Compound, Case, Method, Remark, Result
Al2O3 glass, "reaction Al-O + H2O → Al-OH + H-O of one molecule with one Al-O bond, in the pre-reactive complex formed at one typical 1.95 Å bond, where the Al to be attacked has 5 O neighbours in the host and the leaving O binds 3 Al at 98° and 121° to that bond", r²SCAN+rVV10, a learned potential made the glass; other bonds change too, "leaving-group distance d(Al–O_lg) at the attacked Al 2.36 Å; Al–O distance (attacked atom to the molecule's O) 3.60 Å; O–H distance (O from the molecule, H the transferred atom) 1.01 Å; internuclear distance r from the migrating H to the leaving-group O 2.39 Å"
Zr2Al2O7 glass, "reaction Al-O + HF → Al-F + H-O of one molecule with one Al-O bond, at one 1.76 Å bond picked for a low product, with the attacked Al bonded to 4 O, and the leaving O to 3 Al at angles of 116° and 141° to the bond, in the product", r²SCAN+rVV10, a learned potential made the glass; other bonds change too; the molecule splits at another bond first; the attacked bond doesn't fully break, "leaving-group distance d(Al–O_lg) at the attacked Al 1.90 Å; Al–F distance (attacked atom to the molecule's F) 1.76 Å; F–H distance (F from the molecule, H the transferred atom) 2.39 Å; internuclear distance r from the migrating H to the leaving-group O 1.00 Å"